Q: What does PBEsol on HSE06 geometries give for substitutional beryllium on the gallium site next to substitutional sulfur on the oxygen site in β-Ga₂O₃ (C2/m) (charge 0, spin 1/2, on the Ga site with 4 O at a mean 1.84 Å and the O site with 3 Ga at a mean 1.91 Å, about Cs symmetry, nucleus: O with 3 Ga at 1.84 to 1.95 Å, 2.89 Å from the atom with the most spin, mean of 2 alike) (remark: this charge is never the stable one)?
A: The isotropic hyperfine interaction with the oxygen-17 nucleus is -11.4 MHz, the anisotropic ¹⁷O hyperfine coupling constant b (A∥ = a + 2b) is -8.47 MHz, the nuclear quadrupole coupling constant of ¹⁷O is 4.95 MHz and the atomic spin population (Voronoi partitioning) is 0.054 electrons.

Q: What does PBEsol on HSE06 geometries give for substitutional magnesium on the hafnium site next to substitutional sulfur on the oxygen site in monoclinic HfO₂ (P2₁/c) (charge +1, spin 1/2, on the O site with 3 Hf at a mean 2.08 Å, about C1 symmetry, nucleus: O with 3 Hf at 2.07 to 2.13 Å and 1 S at 2.36 Å, 2.36 Å from the atom with the most spin) (remark: this charge is never the stable one)?
A: The isotropic hyperfine interaction with the oxygen-17 nucleus is -11.9 MHz, the anisotropic ¹⁷O hyperfine coupling constant b (A∥ = a + 2b) is -9.56 MHz, the nuclear quadrupole coupling constant of ¹⁷O is -1.62 MHz and the atomic spin population (Voronoi partitioning) is 0.062 electrons.

Q: What does PBEsol on HSE06 geometries give for substitutional boron on the magnesium site next to substitutional scandium on the magnesium site in MgO (charge -1, spin 1/2, about Cs symmetry, nucleus: O with 5 Mg at 1.96 to 2.06 Å, 2.73 Å from the atom with the most spin, mean of 2 alike)?
A: The isotropic hyperfine interaction with the oxygen-17 nucleus is -39.9 MHz, the anisotropic ¹⁷O hyperfine coupling constant b (A∥ = a + 2b) is -4.15 MHz, the nuclear quadrupole coupling constant of ¹⁷O is 1.30 MHz and the atomic spin population (Voronoi partitioning) is 0.037 electrons.

Q: What does r2SCAN on HSE06 geometries give for substitutional zirconium on the silicon site next to lithium at an interstitial site in alpha-quartz SiO₂ (charge 0, spin 1/2, about C2 symmetry, nucleus: O with 1 Si at 1.58 Å, 1 Li at 1.82 Å and 1 Zr at 2.08 Å, 2.08 Å from the atom with the most spin, mean of 2 alike) (remark: in a test radical the isotropic part was over 25% off the all-electron value)?
A: The isotropic hyperfine interaction with the oxygen-17 nucleus is -15.1 MHz and the anisotropic ¹⁷O hyperfine coupling constant b (A∥ = a + 2b) is -4.55 MHz.

Q: What does r2SCAN on HSE06 geometries give for substitutional gallium on the aluminum site next to a missing oxygen atom in θ-Al₂O₃ (charge +1, spin 1/2, on the Al site with 4 O at a mean 1.77 Å and the O site with 3 Al at a mean 1.83 Å, about Cs symmetry, nucleus: O with 4 Al at 1.85 to 2.00 Å, 4.05 Å from the atom with the most spin) (remark: this charge is never the stable one; in a test radical the isotropic part was over 25% off the all-electron value)?
A: The isotropic hyperfine interaction with the oxygen-17 nucleus is -13.6 MHz and the anisotropic ¹⁷O hyperfine coupling constant b (A∥ = a + 2b) is -2.64 MHz.

Task: estimate the DD-PBE0 on HSE06 geometries result for substitutional nickel on the zirconium site in monoclinic ZrO₂ (P2₁/c) (charge +1, spin 1/2, about C1 symmetry, nucleus: O with 1 Ni at 1.87 Å and 3 Zr at 2.19 to 2.32 Å, 3.8 Å from the atom with the most spin) (remark: a lower, rearranged state exists).
Answer: isotropic hyperfine interaction with the oxygen-17 nucleus 5.51 MHz, anisotropic ¹⁷O hyperfine coupling constant b (A∥ = a + 2b) 2.49 MHz, nuclear quadrupole coupling constant of ¹⁷O -7.45 MHz and atomic spin population (Voronoi partitioning) -0.015 electrons

Task: estimate the r2SCAN on HSE06 geometries result for substitutional yttrium on the germanium site in alpha-quartz GeO₂ (P3₁21) (charge 0, spin 1/2, about C1 symmetry, nucleus: O with 1 Ge at 1.81 Å and 1 Y at 2.48 Å, with the most spin) (remark: a lower, rearranged state exists; in a test radical the isotropic part was over 25% off the all-electron value).
Answer: isotropic hyperfine interaction with the oxygen-17 nucleus -95.0 MHz and anisotropic ¹⁷O hyperfine coupling constant b (A∥ = a + 2b) -126 MHz